Computed values

formula; symmetry; system; functional; remark; result
Au2 Cs1 K2; #36; (100) face, t_film = 7.7 Å; r²SCAN+SOC; -; WF 1.90 eV
Al3 In3 P4 Sb2; #1; neutral interstitial oxygen, 24-site supercell, all Δμ = 0 relative to the elemental phases; rev-vdW-DF2; doubtful: it includes the strain energy of another functional's geometry; ΔEf -1.96 eV
Fe1 Pt2; -; film with its surfaces parallel to the (10-10) planes, ca. 15 Å thick, outermost iron exchanged for osmium; TM; -; WF 4.96 eV
Nb3 S4; #176; silver dopant on a niobium site, 1/12 substitution; r2SCAN meta-GGA; -; D(E) averaged from about 0.4 eV below to about 0.4 eV above EF 0.375 states/eV per atom
Ag1 Ga1 Hg2 S4; #121; -; r2SCAN meta-GGA; -; "directional harmonic mean hole mass ⟨1/mh*⟩⁻¹ 0.282 mₑ; isotropic shear modulus μ (Hill approximation) 17.13 GPa; Young's modulus (Voigt–Reuss–Hill average) 47.10 GPa; elastic stiffness constant C11 77.84 GPa; elastic stiffness constant C12 56.82 GPa; elastic stiffness constant C13 55.91 GPa"
Al1 Co2 Ir1; -; film with its surfaces parallel to the (110) planes, ca. 7 Å thick, outermost aluminum exchanged for gallium; DFT (PBEsol); -; WF 5.05 eV
Ga2 Mn1 O8 Sb1; #65; indium dopant on a gallium site, 1/4 substitution; HISS; -; net spin magnetisation per cell 4 Bohr magnetons
Ta4IrCo; P4/mcc; neutral Ta vacancy, 24-atom cell; r²SCAN+rVV10; -; D(E) averaged from about 0.4 eV below to about 0.4 eV above EF 0.844 states/eV per atom